First-principles data

Calculations on Al5Cu4Rh (space group C2/m) (+4.5% (010) biaxial strain) with HISS yield a calculated bandgap energy of 0.00 eV.

With HSE06, we obtain for HgLi2Se4Si (space group I-42m) a calculated smallest valence-to-conduction band gap at the same k-point of 2.333 eV and a direction-averaged hole mass mh (harmonic mean) of 1.550 m_0.